Simulation summary

At the HSE level, NaCaNi4In4 (No. 2) shows a transverse wave speed cT in a polycrystalline solid of 2.005 km/s and a Debye temperature from elastic constants of 246.2 K. According to HSE, La2MnRh4Ge3 (No. 115) (remark: not the ground state) has a density of states within about 0.4 eV of the Fermi energy of 0.432 states/eV per atom, a spin polarization near EF of -0.48 % and a largest local magnetic moment (spin contribution) of 4.265 μ_B. According to r²SCAN, the neutral Al vacancy (next to 9 Al and 3 Ga) in ordered Ga0.4Al0.6 (No. 166) (65-atom supercell, Al-rich conditions) (remark: doubtful) has a formation enthalpy of 0.4 eV. At the MACE-MPA-0 (machine-learned potential) level, the neutral In vacancy (site 5 of 5) in ordered InP0.4As0.6 (No. 8) (supercell size: 30 atoms, reference: pure elements) shows a formation enthalpy of 2.3 eV. At the r²SCAN level, the Mg2Si (100) surface (No. 129) (4.1 Å thin film) shows a density of states within about 0.2 eV of the Fermi energy of 0.092 states/eV per atom. According to r2SCAN-L, the CuPSe (001) surface (No. 62) (10.7 Å thin film) (remark: doubtful: it includes the strain energy of another functional's geometry) has a specific surface energy of 1.0 J/m². According to r²SCAN, the Co4PtNi (110) surface (No. 25) (4.1 Å thin film) has a work function of 5.0 eV. According to HSEsol, an Ag-for-Pt substitution in Mg4PtSi2 (No. 166) (1 out of 4) has a density of states within about 0.4 eV of the Fermi energy of 0.276 states/eV per atom. According to SCAN+rVV10, the neutral Se vacancy (site 2 of 3) in Hf4SSe3Te4 (No. 6) (supercell size: 24 atoms, reference: pure elements) (remark: doubtful: it includes the strain energy of another functional's geometry) has a formation enthalpy of 4.3 eV. According to r2SCAN+rVV10, the Ta2MoN3 (11-20) surface (No. 187) (8.7 Å thin film) (remark: doubtful: it includes the strain energy of another functional's geometry) has a specific surface energy of 3.0 J/m². According to DD-RSH-CAM, Pt substituting for B in Mg3BN3 (P63/mmc) (1 in 6) has a total spin moment per cell of 1 μ_B and a largest local magnetic moment (spin contribution) of 0.360 μ_B. According to TM, V-phase Sc2AlSi2 has a density of states within about 0.2 eV of the Fermi energy of 0.320 states/eV per atom. At the r²SCAN level, Ru2RhCo3Al6 (No. 1) shows a cell length a of 2.936 Å, a b-axis lattice constant of 6.479 Å and a lattice parameter c of 8.196 Å. At the HSE level, the ordered Hg0.2Zn0.8Te (100) surface (No. 119) (4.4 Å thin film) shows an electron affinity (EA) of 3.1 eV. At the HSE level, Hf4Zn2In5 (No. 10) shows a volume of 21 A^3/atom. At the GGA-PBEsol level, a Ru-for-Fe substitution in FeSb4 (No. 5) (1 out of 6) shows an energy of substitution of -0.3 eV.